Simulation summary

[SevenNet-0+D3(BJ) (machine-learned potential)] Janus SnSSe in P3m1, +1.2% biaxial strain in the (0001) plane: strain-induced change in total energy = 2.247 meV per atom, half-trace of the in-plane stress tensor (compression negative) = 1.270 GPa